Simulation summary

Sb2S3 (antimony trisulfide), sheet, lattice parameters set to Sb2Se3 values
functional: r2SCAN
computed energy gap: 1.0 eV

orthorhombic YB3O6 (yttrium metaborate) [Ibam], +2.4% (100) biaxial strain
functional: r2SCAN+SOC
direction-averaged hole mass mh (harmonic mean): 2.110 m₀
E(ε) − E(0): 13.71 meV per atom
mean in-plane normal stress in the tension-positive convention: 8.913 GPa

orthorhombic TiVAs4 [Pnnm]
functional: PBE
largest local magnetic moment (spin contribution): 0.090 Bohr magnetons

tetragonal ordered Mg0.8Zn0.2O [I4/m]
functional: PBE+D3(BJ)
remark: doubtful: it includes the strain energy of another functional's geometry
E_f: -2.6 eV/atom

trigonal Lu2AuAlSe5 [P3m1]
functional: LDA
near-Fermi-level density of states (DOS, window half-width ≈ 0.2 eV): 0.166 states/eV per atom

WMoS2Se2, sheet, uniaxial strain of +3.2% parallel to the shortest primitive vector, no Poisson relaxation
functional: GFN1-xTB (tight binding)
computed energy gap: 1.4 eV

tetragonal MnFePt6 [P4/mmm]
functional: LAK
net magnetization: 1.3 μB/atom

monoclinic In4Ga2P3As3 [Cm], -1.5% (001) biaxial strain
functional: SCAN
effective mass of electrons: 0.06 m₀